Simulation summary

F7FeTc (No. 2), transition: Néel by PBE force theorem, mean field -> Néel temperature in the mean-field approximation (force theorem) 674 K
F6HgNiRb2 (No. 225), transition: Néel by PBE force theorem, mean field -> Néel temperature in the mean-field approximation (force theorem) 85 K
F8FeV (No. 4), transition: Néel by PBE force theorem, mean field -> Néel temperature in the mean-field approximation (force theorem) 905 K